1. Pb2 S4 Sn1 Zn1 (space group Pm): DFT (r2SCAN) average volume per atom 28.2 Å3/atom